HSE06+D3(BJ) predicts that a 2D sheet of Li2UBr6 (space group P-31c) (1-layer) (remark: not the ground state; doubtful) has a theoretical band gap of 3.09 eV.
HSE06 hybrid DFT predicts that the (11-20) surface of PdNi2InSb (space group P3m1) (6.3 Å film) has a theoretical band gap of 0.00 eV.
DFT (PBEsol) predicts that BaCuTeO6 (space group P312) has a theoretical band gap of 0.00 eV.
PBEsol+D3(BJ) predicts that a 2D sheet of BiTe2 (space group C2/m) (1-layer) has a theoretical band gap of 0.69 eV.
HSE06 hybrid DFT predicts that the (110) lanthanum yttrium sulfide surface (space group P2_1/m) (slab thickness = 10.6 Å) has a theoretical band gap of 2.40 eV.
r2SCAN meta-GGA predicts that MnRhSb (space group F-43m) has a theoretical band gap of 0.00 eV.
HSE06 hybrid DFT gives the (100) surface of Ti3Al (space group I4/mmm) (7.9 Å film) a theoretical band gap of 0.00 eV. In the lab, bulk Ti3Al (P63/mmc) shows a band gap of 0 eV (metallic, no gap).
HSE06 hybrid DFT gives the (100) Ta3V2C5 surface (space group C2/m) (slab thickness = 4.4 Å) a theoretical band gap of 0.00 eV.
HSE06 hybrid DFT gives a (010)-oriented film of ordered AlP0.6As0.4 (parent-cubic {110} orientation, thickness of about 8 Å, with replacement of the outermost arsenic by nitrogen) a theoretical band gap of 2.05 eV.
r2SCAN+rVV10 predicts that the (100) SrCoRuGe2 surface (space group I-4m2) (slab thickness = 4.1 Å) has a theoretical band gap of 0.00 eV.
HSE06 hybrid DFT gives the (010) ordered Sc0.4In0.2Ga0.4N surface (space group C2/m) (slab thickness = 9.0 Å) a theoretical band gap of 2.53 eV.
DFT-LDA gives a (001)-oriented film of aluminum (roughly 12 Å in thickness, outermost Al sites occupied by Nb) a theoretical band gap of 0.00 eV.